At the WC level, a two-dimensional crystal of Ga4SeS3 (remark: doubtful) shows an ionization energy of 6.0 eV.